Compound & Case & Theory & Result \\
\hline
first saddle point along the Nb–O bond-breaking path for NbO(OH)2-ONbO(OH)2 (Nb2O5 cluster model) + HF + H3O⁺ in water & 3 further explicit waters, etchant at 1 mol/L, its parts already together, a path on which the metal first binds the new group; at this point: Nb-F forms and H transfer & ωB97M-V/SMD//B3LYP-D4 & Nb-O Wiberg bond order (bond to the leaving group) 0.70; Nb-F Wiberg bond order (forming bond) 0.08 \\
second activated complex formed as HCl splits the niobium–oxygen bond of NbO(OH)2-ONbO(OH)2 (a cluster mimicking Nb2O5) in aqueous solution & 3 further explicit waters, etchant at 1 mol/L, its parts already together, a path on which the metal first binds the new group; at this point: Nb-O breaks & ωB97M-V/SMD//B3LYP-D4 & Nb-O Wiberg bond order (bond to the leaving group) 0.04; intrinsic atomic orbital charge on the central Nb 1.76 e; intrinsic atomic orbital charge on the leaving O -0.64 e \\